According to HSE06 on r²SCAN geometries, a Ga atom (bonded to 4 O; 3.69 Å from the defect) at an O vacancy holding one H (charge +1; as H on metal; the missing O was bonded to 2 In and 1 Ga; nearest metals Ga at 1.9 Å, In at 2.1 Å, In at 2.5 Å, Ga at 3.5 Å and In at 3.5 Å) in amorphous InGaZnO4 (cooled at 270 K/ps) (remark: such values missed their lab check; a learned potential made the glass) has a ⁷¹Ga quadrupole coupling constant (C_Q) of 31.5 MHz.